Simulation summary

Crystal	System	Theory	Result
[Hg(C2O4)(OH)(H2O)]⁻ in aqueous solution	distorted seesaw, singlet, ligand bound by 2 carboxyl O; ligand, in any protonation state: oxalate	B3LYP-D4/C-PCM with no outer waters	length of the O–H bond to the most positive H atom 0.970 Å; ZPVE 158.2 kJ/mol; CN of Hg 4
[Ba(C6H5O2)(H2O)8]+ in aqueous media	capped square antiprismatic, singlet, ligand bound by 1 phenolic O, protonated at phenolic O; ligand, in any protonation state: catecholate	B3LYP-D4/C-PCM with no outer waters	length of the O–H bond to the most positive H atom 0.970 Å; ZPVE 747.9 kJ/mol; CN of Ba 9
aqueous [Pb(C3H4N2)2(H2O)2]²⁺	distorted seesaw, singlet, ligand bound by 2 ring N, protonated at ring N ×2; ligand, in any protonation state: imidazole	B3LYP-D4/C-PCM with no outer waters	length of the O–H bond to the most positive H atom 0.971 Å; ZPVE 508.6 kJ/mol; CN of Pb 4
[Ce(HPO4)(H2PO4)(H2O)4] dissolved in water	distorted pentagonal bipyramidal, doublet, ligand bound by 3 phosphoryl O, protonated at phosphoryl O ×3; ligand, in any protonation state: phosphate	B3LYP-D4/C-PCM with no outer waters	length of the O–H bond to the most positive H atom 0.971 Å; ZPVE 419.6 kJ/mol; CN of Ce 7